Pb3Rb2Te5 [C2/m], same cell size and shape as Rb2Ge3Te5 by PET-MAD-S 1.6 (machine-learned potential) => polycrystalline shear modulus in the Voigt-Reuss-Hill approximation 6.72 GPa, Hill-averaged Young's modulus 18.39 GPa, Poisson's ratio from the Hill-averaged bulk and shear moduli 0.369, polycrystalline P-wave velocity 2.228 km s⁻¹, transverse sound velocity v_t of the polycrystalline aggregate 1.014 km s⁻¹, Debye temperature from elastic wave velocities 102.7 K
Pb2AgLaMg [I-4m2] by PBEsol => V/N 26.3 Å³ per atom